Computed values

[WC] Fe5 Ni1 Pt2 (#65) (remark: doubtful: it includes the strain energy of another functional's geometry): ΔEf = -0.10 eV per atom